Simulation summary

## Rb₄ScU₃S₈ in R3̄m
r2SCAN+rVV10 results
electrons per atom (filled shells, S 3p): 4.8
band centre from the Fermi level (filled shells, S 3p): -4.03 eV

## Co2Al in P-3m1
r2SCAN results
formation energy: -0.32 eV/atom

## BaZn₂AlSi in Imm2
r2SCAN results
states at the Fermi level: 0.27 per eV per atom

## V₂RhPd₂ in I4/mmm
r2SCAN results
remark: With all its spins parallel, the crystal lies 23 meV per spin above this order in r2SCAN, which is far less than in the model. So its spins don't follow the model, and none of these values can be relied on
mean spins with what they induce (V): 0.85 μB

## Fe₄ZnAl₅ in Pmmm
r2SCAN results
bulk modulus: 127 GPa

## Rb₂NaCuBr₅ in Cmc2₁
r2SCAN+U+rVV10 results
site moments (Cu): 0.47 μB

## W3Mo5 in Cmmm
r2SCAN results
calculated band gap: 0.00 eV

## Pd₄AuTe in Cmmm
r2SCAN results
formation energy: -0.17 eV/atom

## Sc₂Nb₂C₃ in C2/m
r2SCAN results
mean Bader charge (Sc): 1.67 e
mean Bader charge (Nb): 1.26 e
mean Bader charge (C): -1.96 e

## BaEuZn₂O₂Se₂ in P3m1
r2SCAN results
magnetisation: 0.47 T
spin polarisation at Fermi level: 86 %

## Cs₈Au₄Br₃Cl in R3̄m
r2SCAN+rVV10 results
quadrupole coupling size (Cl): 0.106 MHz
highest NQR line (Cl): 0.053 MHz

## PaCBr in C2/m
r2SCAN+rVV10 results
nearest neighbours (C–C): 1.43 Å
nearest neighbours (Pa–C): 2.28 Å
nearest neighbours (Pa–Br): 2.97 Å

## LaBi₂O₄At in P4/mmm
r2SCAN results
electrons per atom (filled shells, Bi 6p): 1.5
band centre from the valence band top (filled shells, Bi 6p): -4.03 eV
electrons per atom (filled shells, O 2p): 4.9
band centre from the valence band top (filled shells, O 2p): -2.90 eV
electrons per atom (filled shells, At 6p): 5.4
band centre from the valence band top (filled shells, At 6p): -1.59 eV

## BaGeSb in P6̄m2
r2SCAN+rVV10 results
nearest neighbours (Ge–Sb): 2.81 Å
nearest neighbours (Ba–Ge): 3.69 Å

## BaLa₂Co in P3̄m1
r2SCAN results
net magnetic moment: 0.13 μB/atom

## Sr2MnSnO6 in Fm-3m
r2SCAN+U shifted to the HSE06 gap results
direct absorption at 589 nm: 0.00 per μm
efficiency of an ideal solar cell 0.5 μm thick by direct absorption: 3.0 %